DFT results

With MACE-MPA-0 (machine-learned potential), we obtain for Ga4AlPAs4 (space group I-4m2) a volume per atom of 23.0 Å3/atom.